Calculated properties

Crystal	Space group	System	Method	Volume [Å³ per atom]
Ba2Au2Sn	Immm	-1.5% biaxial strain parallel to (100)	HSE06	30.0